First-principles data

| formula | space group | case | method | remark | result |
|---|---|---|---|---|---|
| Cu | #225 | decohesion at a (111) layer of manganese atoms substituting for copper, manganese sheet concentration 18.09/nm², equivalent to 1 in each primitive planar cell, neutral supercell, split at an interlayer distance of 2.06 Å | r2SCAN+rVV10 on r2SCAN geometries | not checked against measurements | change in the work of rigid separation from the pure host value, per manganese atom 0.09 eV; critical stress σc for rigid cleavage, estimated at the r²SCAN peak-stress opening 25.5 GPa; relative shift of the maximum traction from the pure-crystal value, estimated at the opening of maximum traction in r2SCAN 6.1 % |
| a bilayer of ZrSSe (S-Zr-Se from the bottom) on ZrS2 with its upper layer shifted 1/6 of the cell's long diagonal from AbC CaB stacking | - | sites lettered from the bottom, anions in capitals, strained to a common lattice, AbC AbC is at 1/3 | r2SCAN+rVV10 | not checked against measurements | relative stacking energy (AbC AbC taken as zero) 47.13 meV per unit cell; distance from the top atomic plane of the lower layer to the bottom atomic plane of the upper layer 3.328 Å; electrostatic potential of the top vacuum region relative to the bottom one -49.8 mV |
| zincblende SiGe | - | S substitutional on Si, an ordered alloy, charge 0, Td symmetry, atom: the defect's S, with 4 Ge as neighbours | r²SCAN | the cell may be too small; may depend on the cell's size and k-points | on-site force constant along the stiffest axis (all other atoms fixed) 3.91 eV/Å²; second-largest eigenvalue of the single-atom Hessian (all other atoms frozen) 3.89 eV/Å²; smallest eigenvalue of the on-site force-constant matrix with all other atoms held fixed 3.86 eV/Å² |
| RhSi | #62 | vacancy-mediated migration of Ir, solute Ir substituted for Si plus an Si vacancy as the starting pair, whose minimum-energy configuration has Ir on the Rh site, b < a < c | r²SCAN | not checked against measurements; may not be converged with the cell's size; the host rearranges differently round the pair and the lone vacancy | impurity–vacancy binding energy (positive if attractive) 0.72 eV |